DFT results

orthorhombic iron disulfide by r2SCAN+rVV10 -> computed bandgap 1.4 eV